Q: What does rev-vdW-DF2 give for InBN₂ (#187)?
A: The volume is 15.2 Å^3/atom.

Q: What does GFN1-xTB (tight binding) give for Ge₃Si (#115) (+2% [001] uniaxial strain)?
A: The volume is 23.9 Å^3/atom.

Q: What does optB86b-vdW give for alpha-SnO (P4/nmm) (started as Cmce)?
A: The total energy with respect to the P4/nmm structure is 0.00 meV per atom.

Task: estimate the rev-vdW-DF2 result for Bi₄Se₃Te₃ (#10) (remark: doubtful: the gap is so narrow that the bands may be inverted).
Answer: reciprocal of the direction-averaged inverse hole effective mass 0.112 m0

Q: What does LDA give for GaGeSbSe4 (I-4m2)?
A: The heat of formation is -0.20 eV per atom.

Task: estimate the PET-OMat-S (machine-learned potential) result for trirutile ZnTa₂O₆.
Answer: lowest optical-branch frequency at the BZ center (negative for an imaginary mode) 29.64 cm⁻¹

Q: What does PBE+D4 give for Al₂PSb (#156) (-3% [112̄0] uniaxial strain)?
A: The lowest optical-branch frequency at the BZ center (negative for an imaginary mode) is 59.32 cm⁻¹.

Q: What does r²SCAN give for La₂FeAlO₆ (#123) (remark: doubtful)?
A: The net magnetization is 0.25 μ_B/atom.

Q: What does GGA-PBEsol give for TiMoCo2Si2 (Pmc21) (at 16 GPa)?
A: The longest center-to-vertex distance in the Mo coordination polyhedron is 2.794 Å and the volumetric change is -5.865 %.

Q: What does PET-MAD-S 1.6+D3(BJ) (machine-learned potential) give for Ag₂Al₂Se₃Te (#5)?
A: The heat of formation is -0.63 eV per atom.

Task: estimate the GGA-PBEsol result for HfMn3Fe3SiGe5 (P2).
Answer: net magnetization 0.72 μ_B/atom

Task: estimate the GGA-PBEsol result for PtNi2 (Immm) (-3% uniaxial strain along [100]).
Answer: longest center-to-vertex distance in the Pt coordination polyhedron 2.579 Å and mean strain normal to the load axis 0.931 %